When the reaction Br(g) → Br(surface) on copper (111) surface, bare before adsorption, with 6.1 × 10¹⁴ Br atoms/cm² adsorbed (0.66 nm² cell) is calculated with r2SCAN+rVV10 (remark: this method missed its lab check), the mean reaction energy (from zero up to this coverage) is -3.39 eV.